DFT results

RPBE//r2SCAN+rVV10 run on otherwise clean A-face InP(111) in the 2×2 reconstruction, reaction H* → H(g) (desorption of a radical) at a surface In atom, a neighbouring P bears nothing, 1.80 nm² cell (remark: not checked against measurements) finished: desorption reaction energy = 1.37 eV
PBEsol ΔSCF on r2SCAN+rVV10 geometries run on anatase TiO2(001) hydroxylated to 4.7 terminal OH groups/nm², N atom (bonded to N and C) of intact adsorbed benzotriazole, coverage 0.78 per nm² (remark: its lab check passed, but had no case like this; the real surface's full reconstruction is left out) finished: N 1s core-level binding energy (CLBE, from the surface's pre-adsorption vacuum level, aligned to one measured peak) = 405.31 eV
HISS run on As on Si's site with added H near the interface of SiO2 on Si0.75Ge0.25(001) strained to Si, 3.5 Å into the Si0.75Ge0.25 from interface 1 (remark: one site in one model; the passivant doesn't stay bonded at the defect; its depth differs with its charge; the same calculation in HSE06 missed its lab check) finished: +1/0 CTL relative to the Si0.75Ge0.25 VBM = 0.17 eV
LAK on r2SCAN geometries run on amorphous InGaZnO4 (cooled at 3 K/ps), H atom (of a hydroxyl; nearest O at 0.980 and 2.13 Å; its O has Ga at 1.91 Å (which has 4 O), Ga at 1.93 Å (4 O)) at interstitial H (charge -1; as a hydroxyl; nearest metals Ga at 2.4 Å, Ga at 2.4 Å, Zn at 2.6 Å, Ga at 3.2 Å and Ga at 3.3 Å) (remark: such values missed their lab check, which had only other elements; a learned potential made the glass; it may ionize in a larger cell; metals trap two of the electrons, and in HSE06 such forms are almost never as stable as charge +1) finished: ²H quadrupole coupling constant C_Q = 0.256 MHz, electric field gradient asymmetry parameter = 0.11
r2SCAN with half a core hole run on amorphous In-Ga oxide (In:Ga = 3:1), O atom (neighbours In at 2.10 Å (which has 4 O), In at 2.17 Å (4 O), In at 2.18 Å (6 O), In at 2.25 Å (7 O); 2.7 Å from the defect) at an O vacancy (charge 0; the missing O was bonded to 4 In; nearest metals In at 1.7 Å, In at 2.2 Å, In at 2.4 Å, In at 2.8 Å and In at 3.3 Å), 1 eV broadening, energy scale calibrated to ZnO's measured peak (remark: not checked against measurements; a learned potential made the glass; it may ionize in a larger cell) finished: peak absorption cross section at the oxygen K edge (1st peak out of 3) = 1.11 Mb, O K-edge XAS peak cross-section (peak 2 of 3) = 0.94 Mb, O K-edge absorption cross section at the 3rd of 3 peaks = 0.85 Mb
rev-vdW-DF2 run on subsurface interstitial O under the Al-terminated NiAl(100) surface, 1.5 O atoms/nm², most stable site 2.15 to 4.3 Å deep finished: O height above the topmost atoms of the clean surface = -3.36 Å, O–Al nearest-neighbour distance = 1.75 Å, O–Ni nearest-neighbour distance = 1.98 Å, net Bader charge of O = -1.52 e
PBEsol on r2SCAN geometries run on HfB2 (space group P6/mmm), Mn on Hf's site (remark: not checked against measurements; may not be converged with the cell's size) finished: dissolution energy of Mn with elemental bulk Mn and Hf as reference states = 3.53 eV
r2SCAN+rVV10 run on polar tetragonal (P4mm) PbZr0.5Ti0.5O3(001) slab between the (001) faces of two short-circuited silver electrodes, 16 cation planes thick, ending in (Zr,Ti)O2 below and PbO above, ordered alloy, fcc Ag strained to fit the film, single domain, polarized toward the top interface (remark: not checked against measurements) finished: polarisation along the film normal at mid-thickness as a proportion of its bulk value = 94 %
r2SCAN ΔSCF run on 4H-silicon carbide, Be-Cl pair (BeSi–ClC), 4H polytype, charge +1, on the C site with 4 Si at 1.89 Å and the Si site with 4 C at 1.89 to 1.90 Å, atom: Cl with 1 Be at 2.25 Å and 3 Si at 2.25 to 2.30 Å, part of the defect (remark: such values missed their lab check, which had only other elements) finished: Cl 2p core-level binding energy shift relative to substitutional Cl on the C site in charge state +3 = -1.04 eV, initial-state Cl 2p binding-energy shift with respect to the Cl_C defect with charge +3 = -1.11 eV, final-state relaxation contribution to the Cl 2p BE shift (reference: Cl on the C sublattice at charge +3) = 0.07 eV
r2SCAN+rVV10 run on α-Al2O3 with a hydroxylated (0001) facet carrying terminal OH at 5.1 nm⁻² and bridged OH at 5.1 nm⁻², surface O atom (bonded to 3 Al; accepting an H bond from O; 2.3 Å below the adsorbate-free surface's top heavy atom) beside intact adsorbed acetic acid, coverage 0.73 per nm² (remark: a bond of the surface opens) finished: shortest O-Al bond distance = 1.77 Å, largest bonded O–Al distance = 1.91 Å, H···A contact length of the accepted hydrogen bond (D = O) = 1.58 Å
r2SCAN run on amorphous indium gallium zinc oxide with an atomic ratio of In:Ga:Zn = 1:2:1, Zn atom (bonded to 5 O at 1.94 to 2.35 Å), defect-free, quenched sample 8 (remark: such values missed their lab check; a learned potential made the glass) finished: ⁶⁷Zn NQCC (C_Q) = 23.9 MHz, electric field gradient asymmetry parameter = 0.86
TASK on r2SCAN geometries run on CdTe (F-43m) with Li on 3.12% of the Cd sites (4.5×10²⁰ cm⁻³), periodic array of neutral dopants, at the undoped r2SCAN+rVV10 lattice, no spin-orbit coupling (remark: not checked against measurements) finished: ratio of doped to pristine band group velocity at the Fermi level, with supercell folding corrected for = 0.97, unfolded spectral weight at the Fermi wave vector kF = 98 %, Li contribution to the band at the Fermi level = 0.2 %, site-projected band weight at the Fermi surface (replaced atom, before doping) = 0.5 %